{"formula": "SrPd6Si6", "sg": "No. 72", "xc": "r²SCAN", "V/N [Å³ per atom]": 15.7}
{"formula": "Ti8C3O3N", "sg": "No. 166", "xc": "r²SCAN", "perceptual lightness L*": 79, "color coordinate a*": -3, "CIE 1976 b* coordinate": 10, "metric chroma C*ab": 10}